Zn2OSe (space group I-42d, no. 122), arsenic incorporated on the selenium sublattice, substituted fraction x = 1/8 / PBEsol / energy of substitution: 2.07 eV
hexagonal Ni3Sn, cobalt incorporated on the tin sublattice, substituted fraction x = 1/6 / r2SCAN / energy of substitution: 1.27 eV
ScZr3Ru4 (space group R-3m, no. 166), niobium incorporated on the scandium sublattice, substituted fraction x = 1/4 / r2SCAN / energy of substitution: 0.79 eV
CaZn (space group P63/mmc), Mg substituting for Zn (site 2 of 2), 1 in 16 / LDA (remark: doubtful: it includes the strain energy of another functional's geometry) / energy of substitution: 0.75 eV
2H-CrS2 (space group P6_3/mmc, no. 194), bismuth incorporated on the chromium sublattice, substituted fraction x = 1/8 / rVV10 / energy of substitution: 5.79 eV
geikielite (MgTiO3) (space group R-3, no. 148), gold incorporated on the magnesium sublattice, substituted fraction x = 1/8 / PET-OMat-S (machine-learned potential) / energy of substitution: 7.44 eV
Hf2GaC (space group R3m), Si substituting for Ga, 1 in 7 / BEEF-vdW (remark: doubtful) / energy of substitution: 0.03 eV
CaRh2GaSi (space group P4/nmm, no. 129), copper incorporated on the gallium sublattice, substituted fraction x = 1/6 / MACE-MPA-0 (machine-learned potential) / energy of substitution: 1.01 eV
Mg3Cd2ZnS6 (space group P3m1, no. 156), aluminum incorporated on the zinc sublattice, substituted fraction x = 1/4 / PBEsol / energy of substitution: 0.58 eV
Zr2Sn2S3Se5 (space group P3m1, no. 156), arsenic incorporated on the selenium sublattice (site 2 of 5), substituted fraction x = 1/20 / BEEF-vdW / energy of substitution: 2.02 eV
Ti5Se4 (space group I4/m, no. 87), tantalum incorporated on the titanium sublattice (12-fold site), substituted fraction x = 1/15 / PBEsol / energy of substitution: 0.49 eV
Zr3TiSb2As2 (space group P3m1, no. 156), tantalum incorporated on the zirconium sublattice (site 2 of 3), substituted fraction x = 1/12 / r2SCAN / energy of substitution: 2.06 eV
Hf4C2SbTe (space group P-6m2, no. 187), boron incorporated on the carbon sublattice, substituted fraction x = 1/8 / r2SCAN+SOC / energy of substitution: 0.45 eV
Sc5O2 (space group P-1, no. 2), vanadium incorporated on the scandium sublattice (site 3 of 3), substituted fraction x = 1/20 / r2SCAN / energy of substitution: 1.26 eV
VFeIrPt (space group Pmmm, no. 47), osmium incorporated on the iron sublattice, substituted fraction x = 1/8 / MACE-MPA-0 (machine-learned potential) / energy of substitution: 0.11 eV
Cd2Hg3Zn2Te7 (space group P1, no. 1), gold incorporated on the mercury sublattice (site 3 of 3), substituted fraction x = 1/6 / PET-OMAD-S+D3(BJ) (machine-learned potential) / energy of substitution: 0.73 eV
TiSnS4 (space group I-4, no. 82), gallium incorporated on the titanium sublattice, substituted fraction x = 1/5 / PBEsol / energy of substitution: 2.61 eV
Zr4AuGe (space group P4/mcc), Bi substituting for Ge, 1 in 4 / BEEF-vdW (remark: doubtful: it includes the strain energy of another functional's geometry) / energy of substitution: 1.67 eV
TiPtS2Se2 (space group Pm, no. 6), iodine incorporated on the selenium sublattice (next to 1 Pt and 2 Ti), substituted fraction x = 1/8 / HSE06 (remark: doubtful: it includes the strain energy of another functional's geometry) / energy of substitution: 0.61 eV
Mn5Si3-type Zr5Si3 (space group P63/mcm), Cu substituting for Si, 1 in 12 / PET-OMat-S (machine-learned potential) / energy of substitution: 2.28 eV
Na5Li3 (space group Im-3m, no. 229), bismuth incorporated on the sodium sublattice (next to 8 Na), substituted fraction x = 1/20 / SevenNet-0 (machine-learned potential) / energy of substitution: -1.49 eV
Nb6WIr (space group Amm2), Ti substituting for Nb (site 1 of 4), 1 in 24 / r2SCAN+SOC / energy of substitution: 0.15 eV
1T-PdTe2, chlorine incorporated on the tellurium sublattice, substituted fraction x = 1/36 / HSE06 (remark: doubtful: it includes the strain energy of another functional's geometry) / energy of substitution: 0.02 eV
Ti4Mo2Ge5 (space group C2/c, no. 15), lead incorporated on the germanium sublattice (next to 2 Ge, 4 Mo and 5 Ti), substituted fraction x = 1/20 / SevenNet-0 (machine-learned potential) / energy of substitution: 2.06 eV
Pd2B (space group Pnnm, no. 58), lithium incorporated on the palladium sublattice, substituted fraction x = 1/16 / optB88-vdW (remark: doubtful: it includes the strain energy of another functional's geometry) / energy of substitution: 0.24 eV
Sr2Au (space group I4/mcm, no. 140), lithium incorporated on the gold sublattice, substituted fraction x = 1/8 / r2SCAN / energy of substitution: 1.74 eV
VIr6Rh (space group P4/mmm, no. 123), tantalum incorporated on the vanadium sublattice, substituted fraction x = 1/4 / r2SCAN / energy of substitution: -0.45 eV
Y3Ag2Al (space group P4/mmm, no. 123), lead incorporated on the silver sublattice, substituted fraction x = 1/8 / r2SCAN / energy of substitution: -0.56 eV
Ag2CuPTe4 (space group I-4, no. 82), palladium incorporated on the silver sublattice (site 2 of 2), substituted fraction x = 1/8 / optB88-vdW (remark: doubtful: it includes the strain energy of another functional's geometry) / energy of substitution: 0.05 eV
TaPdCu4 (space group F-43m), Pt substituting for Pd, 1 in 4 / PBEsol / energy of substitution: -0.48 eV
GeSe2 (space group I-42d, no. 122), iodine incorporated on the selenium sublattice, substituted fraction x = 1/32 / PBEsol / energy of substitution: 0.89 eV
Au7Ag5 (space group C2/m), Pd substituting for Ag (next to 5 Ag and 7 Au), 1 in 15 / PBEsol (remark: doubtful) / energy of substitution: -0.11 eV